{"formula": "Pd2Si", "sg": "P-62m", "case": "Ca dissolved, chemical potentials bounded by the elemental phases or spontaneous vacancy formation, competing compounds not considered", "xc": "PBEsol on r²SCAN geometries", "remark": "the same calculation in r2SCAN missed its lab check; this route is in doubt", "Q (V_Pd mechanism, equilibrium, Pd-rich, from the most stable site) [eV]": 3.88, "equilibrium activation energy Q for diffusion via Pd vacancies in the Si-rich limit, measured from its lowest-energy site [eV]": 1.68}